Simulation summary

Crystal, Symmetry, Theory, Remark, Result
ZnAl₂Te₄, I4̄, DFT (r2SCAN), -, total-energy difference E − E_P4̄2m -8.63 meV/atom
ZrSi₂C₃, P3m1, HISS, -, computed minimum direct energy gap 1.704 eV
VNO, I4₁md, hybrid DFT (HSE06), doubtful: it includes the strain energy of another functional's geometry, formation energy -1.37 eV/atom
YLuTi₂N₂O₄, C2, DFT (r2SCAN), -, mean atomic volume 11.4 A^3/atom